formula & space group & case & theory & remark & result \\
\hline
ZrO2 & I41/amd & on the lattice of TiO2 & rev-vdW-DF2 & doubtful & hole effective mass (harmonic mean over directions) 0.900 m0 \\
SiGe & P21/m & +1% biaxial strain in the (001) plane & GFN1-xTB (tight binding) & doubtful: the gap is so narrow that the bands may be inverted & hole effective mass (harmonic mean over directions) 0.172 m0 \\
AlGa2As3 & Imm2 & +1% biaxial strain in the (001) plane & DFT (PBEsol) & - & hole effective mass (harmonic mean over directions) 0.118 m0; strain-induced change in total energy 1.456 meV/atom; half-trace of the in-plane stress tensor (compression negative) 1.079 GPa \\
defect chalcopyrite Al2HgTe4 & - & - & DFT (PBEsol) & - & hole effective mass (harmonic mean over directions) 0.237 m0 \\